Zr3Pt4Si4 [Immm] by PET-OMat-S (machine-learned potential) -> E_f -1.03 eV/atom